Simulation summary

Calculations on the aqueous oxidation of the Si-P bond of SiH2(OH)-PH2 (a cluster model of phosphorus-doped silicon) by H2O2 (3 further explicit waters, etchant at 1 mol/L, multistep oxidation) with LC-ωPBE-D3(BJ)/SMD//B3LYP-D4 (remark: this method missed its lab check; in ωB97M-V/SMD it lies below a neighboring minimum, so is no barrier from that side) yield a Gibbs energy ΔG at 25 °C of transition state 2 (2 hydrogen transfers) referenced to infinitely separated reactants of 74.2 kJ/mol.
With r2SCAN ΔSCF on r2SCAN+rVV10 geometries, we obtain for a C atom (bonded to H and 2 C, and to W of the surface; one of 4 alike) of intact adsorbed MgCp2 on bare W(110) (coverage 0.88 per nm²) (remark: its lab check passed, but had no case like this; partly dissociated, with a bond stretched by over 18%) an E_B(C 1s) (E_F = 0, calibrated to one experimental line) of 283.76 eV.
With HSE06 at r2SCAN's lattice, we obtain for S substituting for O next to Al substituting for Si in alpha-quartz silicon dioxide (space group P3₂21, No. 154) (q = +2, point group C1) a ⟨d(Al–O)⟩ over 2 O neighbors of the defect Al of 1.680 Å.
With optB88-vdW//rev-vdW-DF2, we obtain for H loss from cyclic CH(SiH)CHCHCHCH* to cyclic CH(Si)CHCHCHCH* and adsorbed H on Si-terminated Mo₅Si₃(110) (remark: the same calculation in rev-vdW-DF2 missed its lab check) an activation energy from the adsorbed reactant of 0.73 eV.
With r²SCAN, we obtain for an O atom (bonded to 3 In and 1 Ga; 2.90 Å from the defect) at an O vacancy holding one H (charge +1; as H on metal; the missing O was bonded to 2 In and 2 Ga; nearest metals Ga at 1.9 Å, In at 2.3 Å, Ga at 2.4 Å, In at 2.5 Å and Ga at 3.4 Å) in a-In-Ga-O (cation ratio In:Ga = 3:1) (remark: such values missed their lab check; a learned potential made the glass; the structure isn't a minimum in HSE06; includes a lasting rearrangement of the glass) a NQCC C_Q for ¹⁷O of 3.11 MHz and an EFG tensor asymmetry of 0.67.
Calculations on (Ga, La) co-doped layered hexagonal AlN with 8.33% Ga and 8.33% La on the cation sites, layers held flat (fully relaxed, single Al₄₀Ga₄La₄N₄₈ SQS) with GGA-PBEsol (remark: not checked against measurements) yield an energy above the wurtzite phase of 256.5 meV per formula unit.
With HSE06 ΔSCF on r2SCAN geometries, we obtain for Si substituting for Ga next to Cu substituting for Ga in zinc-blende gallium(III) arsenide (space group F4̄3m, No. 216) (charge -1, atom: As with 1 Cu at 2.37 Å, 1 Si at 2.37 Å and 2 Ga at 2.46 Å, 2.4 Å from the defect) (remark: such values missed their lab check; one k-point can split like atoms by about 0.3 eV) an As 3d BE shift vs. pristine crystal of -0.30 eV.
Calculations on interstitial I in TaC (space group Fm-3m) (most stable site, I takes a site of C and pushes that atom out, I next to 6 Ta and 12 C, host C displaced off the lattice sites, I taken from HI with release of H2) with r2SCAN+rVV10 on rescaled r2SCAN geometries (remark: not checked against measurements; the small cell strains the interstitial, raising its energy) yield a solution energy without ZPE correction of 14.13 eV and a ΔE_sol (with r2SCAN ZPE correction) of 14.16 eV.
Calculations on the band of the Ga-O stretch of O bonded to Ga and Mo (one mode per cell) at the reacting site after the step MoO2Cl2 → MoO2Cl* + Cl* on Ga₂O₃(010) (β phase, clean surface) (1.4 nm² surface cell) with GGA-PBEsol (remark: other bonds also changed, which the equation doesn't show; the product may have lower forms) yield an average bond length for the stretching mode of 1.886 Å.
With r2SCAN ΔSCF, we obtain for an In atom (neighbours O at 2.08, 2.10, 2.11, 2.21 and 2.22 Å; nearest metal In at 3.31 Å; 2.68 Å from the defect) at interstitial H (charge +1; as a hydroxyl; nearest metals In at 2.7 Å, In at 2.7 Å, In at 2.7 Å, In at 3.2 Å and In at 3.8 Å) in glassy In₂O₃ (remark: not checked against measurements; a learned potential made the glass; the structure isn't a minimum in HSE06; without the cell's charged background, about 0.2 eV higher per unit of positive charge) an In 3d core-level binding energy shift relative to the In average in the defect-free film of 0.40 eV.
Calculations on an Al monovacancy next to C substituting for N in wurtzite aluminum nitride (spin state with total moment 0 μB for defect charge -2 and 1 μB for defect charge -3, metastable form of the defect at charge -2) with HISS (remark: the pair isn't bound at some charges; such values missed their lab check) yield an emission bandwidth at 0 K for electron capture by a center of charge -2 of 0.53 eV and a PL band width W(0 K) for hole capture by the -3 state of 0.51 eV.
With rev-vdW-DF2//r2SCAN+rVV10, we obtain for SiH₂I₂ on a fluorinated bixbyite Y₂O₃(111) slab with 3.1 F in bridging sites per nm² (molecular adsorbate, areal density 0.52 nm⁻²) (remark: not checked against measurements; at best metastable, as a reacted form is lower in r2SCAN+rVV10) an adsorption energy E_ads (negative = exothermic) of -1.22 eV.
Calculations on the fourth transition state in the aqueous cleavage of the Si-N bond of Si(CH3)(NH2)2-NHSiH3 (a cluster model of SiCN) by water (helped by NH3) (3 further explicit waters, etchant at 1 mol/L, associative path; at this point: H transfer) with B3LYP-D4/C-PCM yield an interatomic distance r(Si-N) for the bond to the departing group of 2.013 Å and an absolute value of the imaginary frequency of 751 1/cm.
Calculations on an ordered monolayer of the alcohol C4H10O (R-OH → RO* + ½ H2, R = butyl) on (111) face of bare silver (surface density 4.63 molecules per nm², 1 in each cell) with rev-vdW-DF2 (remark: this kind of calculation missed its lab check; such tilts were far too large) yield an angle between the chain axis and the surface normal of 42 °.
Calculations on the reaction Ru(hfac)2(CO)2(g) + 6 HCOOH(g) → Ru(s) + 18 CO(g) + H2(g) + 12 HF(g) (hfac: hexafluoroacetylacetonate) with rev-vdW-DF2 (remark: this method missed its lab check, putting depositions too far uphill) yield a ΔE_elec of reaction of 14.64 eV, a thermodynamic driving force as ΔG of reaction at 200 °C, each gas at 1 bar of -4.92 eV, a thermodynamic driving force as ΔG of reaction at 300 °C, each gas at 1 bar of -8.58 eV and a thermodynamic driving force as ΔG of reaction at 400 °C, each gas at 1 bar of -12.24 eV.
With CCSD(T)//ωB97X-D3(BJ), we obtain for the gas-phase dissociative ionization e⁻ + Ir(Me-amd) → Ir + Me-amd⁺ (rearranged) + 2 e⁻ (Me-amd: N,N'-dimethylacetamidinato) (remark: not checked against measurements; includes a large, rough spin-orbit shift) a thermochemical threshold E_th(0 K) of 11.42 eV.
Calculations on the band of the rock of CH3 bonded to Si (the highest in wavenumber of 3 such; 3 modes per cell) at the reacting site after the step S-H* + SiMe3(NMe2) → S-SiMe3* + HNMe2 on Ge(100)-(2×1) surface made up of H–Ge–Ge–SH dimers with all SH groups on one side of the row (1.3 nm² surface cell) with r2SCAN+rVV10 (remark: the product may have lower forms) yield an intensity-weighted average harmonic wavenumber of 852 1/cm and a harmonic vibrational frequency upon H-to-D isotopic substitution of 719 1/cm.
Calculations on the gas-phase dissociative ionization e⁻ + Mo(NCMe)2 → Mo(NCMe) + MeCN⁺ + 2 e⁻ (NCMe: acetonitrile) with PBE0-D3(BJ)//ωB97X-D3(BJ) (remark: not checked against measurements) yield a thermochemical threshold E_th(0 K) of 13.63 eV.
With r²SCAN, we obtain for H at an interstitial site next to Na substituting for Sn in tetragonal stannous oxide (charge 0, C1 symmetry, atom: the defect's H, with 1 O and 1 Na as neighbours) an O-H-Na angle of 74 °.
Calculations on the reaction Zr(NMe2)2* + F* + HNMe2(g) → Zr(NMe2)3* + HF(g) at a top Zr atom (originally bonded to 6 F) on β-ZrF4(-111) (1.80 nm² cell) with ωB97M-V//r2SCAN+rVV10 (remark: not checked against measurements; a state may be metastable) yield an energy change on ligand uptake of 1.51 eV.
Calculations on the reaction Se-Se + CH3OH → Se-OCH3 + H-Se of one molecule with one Se-Se bond in amorphous GeSe2 (at one 2.35 Å bond picked as typical, with the attacked Se bonded to 1 Se and 1 Ge, and the leaving Se to 1 Se and 1 Ge at an angle of 97° to the bond) with r2SCAN on r2SCAN+rVV10 geometries (remark: not checked against measurements; a learned potential made the glass; includes a lasting rearrangement of the glass) yield a relative energy ΔE of the reactant complex (free gas + empty glass = 0) of -0.11 eV.
Calculations on Ta at an interstitial site in cubic Al₈SbAs₇ (space group F4̄3m, No. 216) (ordered phase of the alloy) with DD-RSH-CAM (remark: a lower state may be missing; spin-orbit coupling matters here, and is left out; less sure for a partly filled d or f shell; this method missed its lab check) yield a (2+/+) double donor level above the valence band of 0.96 eV, a (2+/+) double donor level below the conduction band of 0.83 eV, a (+/0) donor level above the valence band of 1.41 eV and a (+/0) donor level below the conduction band of 0.38 eV.
With rev-vdW-DF2, we obtain for an ordered monolayer of the thiol C12H26S (R-SH → RS* + ½ H2, R = dodecyl) on (0001) face of bare cobalt (surface density 5.44 molecules per nm², 2 in each cell) (remark: not checked against measurements) a SAM formation energy per molecule vs the unfunctionalized surface and gas-phase precursor (negative if exothermic) of -2.67 eV, a ΔE_rxn per unit area (vs uncoated surface + gas, negative if exothermic) of -14.5 eV/nm² and a Φ_bare of 5.23 eV.
Calculations on gaseous TiH(NHMe)3 (name: hydridotris(methylamido)titanium) with binary-encounter-Bethe (BEB) theory on G0W0 levels//ωB97X-D3(BJ) (remark: not checked against measurements) yield a total electron-impact ionization cross section Q_ion(10 eV) of 0.489 Å², a total electron-impact ionization cross section Q_ion(12 eV) of 1.71 Å², a total electron-impact ionization cross section Q_ion(15 eV) of 4.08 Å², a total electron-impact ionization cross section Q_ion(20 eV) of 8.96 Å², a total electron-impact ionization cross section Q_ion(30 eV) of 15.7 Å² and a total electron-impact ionization cross section Q_ion(50 eV) of 21.1 Å².